Crystal  Symmetry  System  Theory  Remark  Result
Ga5Zr3  Cmcm  r2SCAN-relaxed structure, b < a < c  HSE06 + Boltzmann transport with a constant relaxation time  the same calculation in r2SCAN missed its lab check on Hall coefficients for a constant mean free path  ordinary R_H at 295 K (H ∥ a, low-field limit, negative if electron-like) 6.70 ×10⁻¹⁰ m³/C; ordinary Hall coefficient R_0 at 295 K in a weak field parallel to b (negative for electron-like carriers) 4.06 ×10⁻¹⁰ m³/C; ordinary part of the weak-field Hall coefficient at 295 K for H//c (R_H < 0 if electron-like) 4.15 ×10⁻¹⁰ m³/C; orientationally averaged weak-field ordinary Hall coefficient at 295 K 4.97 ×10⁻¹⁰ m³/C
B3V2  Cmcm  r²SCAN meta-GGA geometry, axes labelled b, a, c from longest to shortest  PBEsol + Boltzmann transport with a constant mean free path  the same calculation in r2SCAN missed its lab check; the mean Hall coefficient's sign depends on the scattering that is assumed  ordinary R_H at 295 K (H ∥ a, low-field limit, negative if electron-like) 0.090 ×10⁻¹⁰ m³/C; ordinary Hall coefficient R_0 at 295 K in a weak field parallel to b (negative for electron-like carriers) 0.690 ×10⁻¹⁰ m³/C; ordinary part of the weak-field Hall coefficient at 295 K for H//c (R_H < 0 if electron-like) 1.00 ×10⁻¹⁰ m³/C; orientationally averaged weak-field ordinary Hall coefficient at 295 K 0.594 ×10⁻¹⁰ m³/C
B2RuY  Pnma  r2SCAN-relaxed structure, b < a < c  r2SCAN+SOC + Boltzmann transport with a constant relaxation time  the same calculation in r2SCAN missed its lab check on Hall coefficients for a constant mean free path  ordinary R_H at 295 K (H ∥ a, low-field limit, negative if electron-like) 7.82 ×10⁻¹⁰ m³/C; ordinary Hall coefficient R_0 at 295 K in a weak field parallel to b (negative for electron-like carriers) 8.47 ×10⁻¹⁰ m³/C; ordinary part of the weak-field Hall coefficient at 295 K for H//c (R_H < 0 if electron-like) 4.97 ×10⁻¹⁰ m³/C; orientationally averaged weak-field ordinary Hall coefficient at 295 K 7.08 ×10⁻¹⁰ m³/C
AsNbNi  Pnma  r2SCAN-relaxed structure, b < a < c  HSE06 + Boltzmann transport with a constant mean free path  the same calculation in r2SCAN missed its lab check  ordinary R_H at 295 K (H ∥ a, low-field limit, negative if electron-like) 38.0 ×10⁻¹⁰ m³/C; ordinary Hall coefficient R_0 at 295 K in a weak field parallel to b (negative for electron-like carriers) 45.1 ×10⁻¹⁰ m³/C; ordinary part of the weak-field Hall coefficient at 295 K for H//c (R_H < 0 if electron-like) -20.9 ×10⁻¹⁰ m³/C; orientationally averaged weak-field ordinary Hall coefficient at 295 K 20.8 ×10⁻¹⁰ m³/C
BNi4Y  P6/mmm  r²SCAN geometry  r2SCAN + Boltzmann transport with a constant mean free path  this method missed its lab check; a component's sign depends on the scattering that is assumed; the bands' parts of the mean Hall coefficient nearly cancel, so unequal scattering could change even its sign; so anisotropic that a polycrystal's value can lie far from the mean  ordinary R_H at 295 K (H ∥ a, low-field limit, negative if electron-like) 0.743 ×10⁻¹⁰ m³/C; ordinary part of the weak-field Hall coefficient at 295 K for H//c (R_H < 0 if electron-like) -0.503 ×10⁻¹⁰ m³/C; orientationally averaged weak-field ordinary Hall coefficient at 295 K 0.328 ×10⁻¹⁰ m³/C
Cu3Ga8Lu3  Immm  r2SCAN-relaxed structure, a < b < c  r2SCAN+SOC + Boltzmann transport with a constant relaxation time  the same calculation in r2SCAN missed its lab check on Hall coefficients for a constant mean free path; the mean Hall coefficient's sign depends on the scattering that is assumed  ordinary R_H at 295 K (H ∥ a, low-field limit, negative if electron-like) 0.016 ×10⁻¹⁰ m³/C; ordinary Hall coefficient R_0 at 295 K in a weak field parallel to b (negative for electron-like carriers) -2.07 ×10⁻¹⁰ m³/C; ordinary part of the weak-field Hall coefficient at 295 K for H//c (R_H < 0 if electron-like) 8.78 ×10⁻¹⁰ m³/C; orientationally averaged weak-field ordinary Hall coefficient at 295 K 2.24 ×10⁻¹⁰ m³/C
NiSbZn  F-43m  r²SCAN geometry  r2SCAN+SOC + Boltzmann transport with a constant relaxation time  the same calculation in r2SCAN missed its lab check on Hall coefficients for a constant mean free path  ordinary low-field Hall coefficient R_H at 295 K (negative for electrons) 1.32 ×10⁻¹⁰ m³/C
ZrW2  Fd-3m  r2SCAN structure  LAK + Boltzmann transport with a constant mean free path  the same calculation in r2SCAN missed its lab check; the mean Hall coefficient's sign depends on the scattering that is assumed  ordinary low-field Hall coefficient R_H at 295 K (negative for electrons) -3.04 ×10⁻¹⁰ m³/C
Au5K  P6/mmm  r²SCAN geometry  HSE06 + Boltzmann transport with a constant mean free path  the same calculation in r2SCAN missed its lab check  ordinary R_H at 295 K (H ∥ a, low-field limit, negative if electron-like) -2.17 ×10⁻¹⁰ m³/C; ordinary part of the weak-field Hall coefficient at 295 K for H//c (R_H < 0 if electron-like) -4.59 ×10⁻¹⁰ m³/C; orientationally averaged weak-field ordinary Hall coefficient at 295 K -2.98 ×10⁻¹⁰ m³/C
I2La2Te  R-3m  r²SCAN geometry  r2SCAN + Boltzmann transport with a constant mean free path  this method missed its lab check; without dispersion, so weakly bound layers or chains may lie too far apart; the mean Hall coefficient's sign depends on the scattering that is assumed; so anisotropic that a polycrystal's value can lie far from the mean; numerically unsure, as it hardly conducts in one direction  ordinary R_H at 295 K (H ∥ a, low-field limit, negative if electron-like) -13.6 ×10⁻¹⁰ m³/C; ordinary part of the weak-field Hall coefficient at 295 K for H//c (R_H < 0 if electron-like) -8.54 ×10⁻¹⁰ m³/C; orientationally averaged weak-field ordinary Hall coefficient at 295 K -11.9 ×10⁻¹⁰ m³/C
Lu7Te  Cmcm  r2SCAN-relaxed structure, a < b < c  r2SCAN + Boltzmann transport with a constant relaxation time  this method missed its lab check on Hall coefficients for a constant mean free path; a lower, magnetic state may exist; so anisotropic that a polycrystal's value can lie far from the mean  ordinary R_H at 295 K (H ∥ a, low-field limit, negative if electron-like) -23.9 ×10⁻¹⁰ m³/C; ordinary Hall coefficient R_0 at 295 K in a weak field parallel to b (negative for electron-like carriers) -0.276 ×10⁻¹⁰ m³/C; ordinary part of the weak-field Hall coefficient at 295 K for H//c (R_H < 0 if electron-like) -5.22 ×10⁻¹⁰ m³/C; orientationally averaged weak-field ordinary Hall coefficient at 295 K -9.78 ×10⁻¹⁰ m³/C
ZrCuGeAs  P4/nmm  r2SCAN structure  PBEsol + Boltzmann transport with a constant mean free path  the same calculation in r2SCAN missed its lab check; a component's sign depends on the scattering that is assumed; so anisotropic that a polycrystal's value can lie far from the mean  ordinary R_H at 295 K (H ∥ a, low-field limit, negative if electron-like) -18.1 ×10⁻¹⁰ m³/C; ordinary part of the weak-field Hall coefficient at 295 K for H//c (R_H < 0 if electron-like) -2.67 ×10⁻¹⁰ m³/C; orientationally averaged weak-field ordinary Hall coefficient at 295 K -13.0 ×10⁻¹⁰ m³/C
IrTe2  P-3m1  r2SCAN structure  HSE06 + Boltzmann transport with a constant mean free path  the same calculation in r2SCAN missed its lab check; without dispersion, so weakly bound layers or chains may lie too far apart; the mean Hall coefficient's sign depends on the scattering that is assumed  ordinary R_H at 295 K (H ∥ a, low-field limit, negative if electron-like) 1.66 ×10⁻¹⁰ m³/C; ordinary part of the weak-field Hall coefficient at 295 K for H//c (R_H < 0 if electron-like) 3.93 ×10⁻¹⁰ m³/C; orientationally averaged weak-field ordinary Hall coefficient at 295 K 2.42 ×10⁻¹⁰ m³/C
B82-AlZr2  P6_3/mmc  r²SCAN geometry  HSE06 + Boltzmann transport with a constant relaxation time  the same calculation in r2SCAN missed its lab check on Hall coefficients for a constant mean free path; a component's sign depends on the scattering that is assumed  ordinary R_H at 295 K (H ∥ a, low-field limit, negative if electron-like) 0.996 ×10⁻¹⁰ m³/C; ordinary part of the weak-field Hall coefficient at 295 K for H//c (R_H < 0 if electron-like) 3.32 ×10⁻¹⁰ m³/C; orientationally averaged weak-field ordinary Hall coefficient at 295 K 1.77 ×10⁻¹⁰ m³/C
Nb2AlC MAX phase  P63/mmc  -  r2SCAN + Boltzmann transport with electron-phonon scattering  this method missed its lab check on Hall coefficients for a constant mean free path; so anisotropic that a polycrystal's value can lie far from the mean  ordinary R_H at 295 K (H ∥ a, low-field limit, negative if electron-like) -4.01 ×10⁻¹⁰ m³/C; ordinary part of the weak-field Hall coefficient at 295 K for H//c (R_H < 0 if electron-like) -0.427 ×10⁻¹⁰ m³/C; orientationally averaged weak-field ordinary Hall coefficient at 295 K -2.81 ×10⁻¹⁰ m³/C; 295 K Hall mobility calculated from directional means (phonon scattering only) 17 cm2/V·s
YRhGa  Pnma  r2SCAN structure, axes b < a < c  HSE06 + Boltzmann transport with a constant relaxation time  the same calculation in r2SCAN missed its lab check on Hall coefficients for a constant mean free path; so anisotropic that a polycrystal's value can lie far from the mean  ordinary R_H at 295 K (H ∥ a, low-field limit, negative if electron-like) 4.76 ×10⁻¹⁰ m³/C; ordinary Hall coefficient R_0 at 295 K in a weak field parallel to b (negative for electron-like carriers) -9.83 ×10⁻¹⁰ m³/C; ordinary part of the weak-field Hall coefficient at 295 K for H//c (R_H < 0 if electron-like) 3.33 ×10⁻¹⁰ m³/C; orientationally averaged weak-field ordinary Hall coefficient at 295 K -0.577 ×10⁻¹⁰ m³/C
Mg2Tl  P-62m  r²SCAN geometry  r2SCAN+SOC + Boltzmann transport with a constant mean free path  the same calculation in r2SCAN missed its lab check; a component's sign depends on the scattering that is assumed  ordinary R_H at 295 K (H ∥ a, low-field limit, negative if electron-like) 1.26 ×10⁻¹⁰ m³/C; ordinary part of the weak-field Hall coefficient at 295 K for H//c (R_H < 0 if electron-like) -2.53 ×10⁻¹⁰ m³/C; orientationally averaged weak-field ordinary Hall coefficient at 295 K -0.004 ×10⁻¹⁰ m³/C
LiSrGe2  Pnma  r2SCAN structure, axes b < a < c  LAK + Boltzmann transport with a constant mean free path  the same calculation in r2SCAN missed its lab check; a component's sign depends on the scattering that is assumed; so anisotropic that a polycrystal's value can lie far from the mean  ordinary R_H at 295 K (H ∥ a, low-field limit, negative if electron-like) -6.28 ×10⁻¹⁰ m³/C; ordinary Hall coefficient R_0 at 295 K in a weak field parallel to b (negative for electron-like carriers) -3.53 ×10⁻¹⁰ m³/C; ordinary part of the weak-field Hall coefficient at 295 K for H//c (R_H < 0 if electron-like) -0.220 ×10⁻¹⁰ m³/C; orientationally averaged weak-field ordinary Hall coefficient at 295 K -3.34 ×10⁻¹⁰ m³/C
As3W2  C2/m  crystal structure from r²SCAN, cell edges b, c, a in order of increasing length  LAK + Boltzmann transport with a constant relaxation time  the same calculation in r2SCAN missed its lab check on Hall coefficients for a constant mean free path; a component's sign depends on the scattering that is assumed  orientationally averaged weak-field ordinary Hall coefficient at 295 K 0.874 ×10⁻¹⁰ m³/C
Ge6Ru7Sc4  Im-3m  r²SCAN geometry  HSE06 + Boltzmann transport with a constant relaxation time  the same calculation in r2SCAN missed its lab check on Hall coefficients for a constant mean free path; the mean Hall coefficient's sign depends on the scattering that is assumed  ordinary low-field Hall coefficient R_H at 295 K (negative for electrons) -4.79 ×10⁻¹⁰ m³/C
Bi5HfLa3  P6_3/mcm  r²SCAN geometry  r2SCAN + Boltzmann transport with a constant relaxation time  this method missed its lab check on Hall coefficients for a constant mean free path; without dispersion, so weakly bound layers or chains may lie too far apart; so anisotropic that a polycrystal's value can lie far from the mean  ordinary R_H at 295 K (H ∥ a, low-field limit, negative if electron-like) 9.94 ×10⁻¹⁰ m³/C; ordinary part of the weak-field Hall coefficient at 295 K for H//c (R_H < 0 if electron-like) -7.17 ×10⁻¹⁰ m³/C; orientationally averaged weak-field ordinary Hall coefficient at 295 K 4.24 ×10⁻¹⁰ m³/C
stumpflite (PtSb)  -  r²SCAN geometry  LAK + Boltzmann transport with a constant relaxation time  the same calculation in r2SCAN missed its lab check on Hall coefficients for a constant mean free path  ordinary R_H at 295 K (H ∥ a, low-field limit, negative if electron-like) 0.163 ×10⁻¹⁰ m³/C; ordinary part of the weak-field Hall coefficient at 295 K for H//c (R_H < 0 if electron-like) -1.88 ×10⁻¹⁰ m³/C; orientationally averaged weak-field ordinary Hall coefficient at 295 K -0.517 ×10⁻¹⁰ m³/C
rocksalt LaS  Fm-3m  r²SCAN geometry  r2SCAN+SOC + Boltzmann transport with a constant mean free path  the same calculation in r2SCAN missed its lab check; without dispersion, so weakly bound layers or chains may lie too far apart  ordinary low-field Hall coefficient R_H at 295 K (negative for electrons) -2.67 ×10⁻¹⁰ m³/C
Ag3Al2La  P6/mmm  r²SCAN geometry  HSE06 + Boltzmann transport with a constant mean free path  the same calculation in r2SCAN missed its lab check  ordinary R_H at 295 K (H ∥ a, low-field limit, negative if electron-like) 1.45 ×10⁻¹⁰ m³/C; ordinary part of the weak-field Hall coefficient at 295 K for H//c (R_H < 0 if electron-like) 3.48 ×10⁻¹⁰ m³/C; orientationally averaged weak-field ordinary Hall coefficient at 295 K 2.13 ×10⁻¹⁰ m³/C